First-principles data

Calculations on NaYbSi2O6 in C2/c with r2SCAN (remark: the magnetic order is undecided) yield a maximum local magnetic moment of 0.94 μ_B, a magnetization of 0.00 T and a min(E_non-FM) − EFM of 0.0 meV per magnetic atom. In the lab, CoSO4 (β, Pnma) shows an ordered moment of 3.84 μB (for Co, 4.2 K, neutron diffraction). With r2SCAN+U, we obtain for cobalt sulfate (CoSO4) in I-4 a maximum local magnetic moment of 2.54 μ_B, a magnetization of 0.00 T and a min(E_non-FM) − EFM of -1 meV per magnetic atom.